Computed values

crystal  space group  system  theory  remark  result
CZr  Fm$\bar{3}$m, No. 225  Zr-site Mo ($\mathrm{Mo_{Zr}}$)  r2SCAN meta-GGA  not checked against measurements  Mo impurity formation energy, referenced to bulk Mo and bulk Zr 2.15 eV
Ni$_{2}$Si  Pnma, No. 62  Si-site Pt ($\mathrm{Pt_{Si}}$), chemical potentials bounded by the elemental phases or spontaneous vacancy formation, competing compounds not considered  r2SCAN meta-GGA  not checked against measurements  heat of solution of bulk platinum at the Ni-rich limit 0.33 eV; heat of solution of bulk platinum at the Si-rich limit 1.91 eV
CMo$_{2}$  Pbcn, No. 60  Mo-site Na ($\mathrm{Na_{Mo}}$)  r2SCAN meta-GGA  not checked against measurements  Na impurity formation energy, referenced to bulk Na and bulk Mo 2.38 eV
IrSi  Pnma, No. 62  interstitial F ($\mathrm{F_{i}}$), lowest-energy site, F referenced to gas-phase F$_{2}$  r2SCAN+rVV10 on rescaled r2SCAN geometries  not checked against measurements  solution energy E$_{sol}$ excluding zero-point energy 0.46 eV; ZPE-corrected solution energy (ZPE from r2SCAN) 0.49 eV